Computed values

Q: What does r²SCAN give for the neutral point defect V_{Mg} (next to 4 Te) in Mg4STe3 in Pmm2 (supercell of 32 atoms)?
A: The average nearest-neighbor outward relaxation at the defect site is -0.194 Å and the greatest distance moved by any host atom is 0.273 Å.

Task: estimate the r²SCAN result for a neutral Se-on-As antisite in Y6SiAs2Se3 in C2/m (36-atom cell).
Answer: average nearest-neighbor outward relaxation at the defect site 0.059 Å and greatest distance moved by any host atom 0.069 Å

Task: estimate the r²SCAN result for a neutral Sc vacancy in ScTi3 in P63/mmc (24-atom cell).
Answer: average nearest-neighbor outward relaxation at the defect site -0.039 Å and greatest distance moved by any host atom 0.089 Å

Q: What does r²SCAN give for a neutral Sc-on-In antisite (9-fold site) in Sc3Pd2In4 in P-6 (27-atom cell)?
A: The average nearest-neighbor outward relaxation at the defect site is 0.020 Å and the greatest distance moved by any host atom is 0.273 Å.

Q: What does r²SCAN give for the neutral point defect Al_{Au} in AlAuS2 in P2/c (supercell of 32 atoms)?
A: The average nearest-neighbor outward relaxation at the defect site is 0.210 Å and the greatest distance moved by any host atom is 0.464 Å.

Task: estimate the r²SCAN result for a neutral Si vacancy (next to 2 Ge and 2 Si) in SnGeSi4 in I-4m2 (30-atom cell).
Answer: average nearest-neighbor outward relaxation at the defect site -0.222 Å and greatest distance moved by any host atom 0.325 Å

Q: What does r²SCAN give for the neutral point defect v_{Cl} in VAgK2Cl6 in P-3m1 (supercell of 30 atoms)?
A: The average nearest-neighbor outward relaxation at the defect site is 0.150 Å and the greatest distance moved by any host atom is 0.808 Å.

Q: What does r²SCAN give for the neutral point defect V_{Pt} (next to 6 Pt, 5 Rh and 1 Ru) in Pt6Rh2Ru in C2/m (supercell of 36 atoms)?
A: The average nearest-neighbor outward relaxation at the defect site is -0.060 Å and the greatest distance moved by any host atom is 0.090 Å.

Q: What does r²SCAN give for the neutral point defect V_{Nb} (16-fold site) in NbBe3 in R-3m (supercell of 48 atoms)?
A: The average nearest-neighbor outward relaxation at the defect site is 0.006 Å and the greatest distance moved by any host atom is 0.146 Å.

Q: What does r²SCAN+D3(BJ) give for the neutral point defect V_{Ti} (site 1 of 2) in Sn2Ti2TaSe10 in P3m1 (supercell of 45 atoms)?
A: The average nearest-neighbor outward relaxation at the defect site is -0.181 Å and the greatest distance moved by any host atom is 0.735 Å.

Task: estimate the r²SCAN result for the neutral point defect V_{Te} (site 1 of 3) in Pb6S2SeTe3 in C2 (supercell of 36 atoms).
Answer: average nearest-neighbor outward relaxation at the defect site -0.228 Å and greatest distance moved by any host atom 0.689 Å

Q: What does r²SCAN give for the neutral point defect V_{Sr} in Ag2SrSeTe in P3m1 (supercell of 30 atoms)?
A: The average nearest-neighbor outward relaxation at the defect site is -0.037 Å and the greatest distance moved by any host atom is 0.173 Å.

Q: What does r²SCAN give for a neutral Cu vacancy (3-fold site) in Ca2LaCu4Si4 in Immm (33-atom cell)?
A: The average nearest-neighbor outward relaxation at the defect site is 0.108 Å and the greatest distance moved by any host atom is 0.165 Å.

Q: What does r²SCAN give for a neutral Al-on-As antisite (next to 2 Al and 2 Ga) in Ga4AlP3As2 in Cm (30-atom cell)?
A: The average nearest-neighbor outward relaxation at the defect site is 0.060 Å and the greatest distance moved by any host atom is 0.145 Å.

Q: What does r²SCAN give for the neutral point defect V_{Y} in GaCo2Y2 in P4/mbm (supercell of 30 atoms)?
A: The average nearest-neighbor outward relaxation at the defect site is -0.210 Å and the greatest distance moved by any host atom is 0.584 Å.

Task: estimate the r²SCAN result for a neutral La vacancy in BaLaTe2 in P4/mmm (32-atom cell).
Answer: average nearest-neighbor outward relaxation at the defect site 0.147 Å and greatest distance moved by any host atom 0.204 Å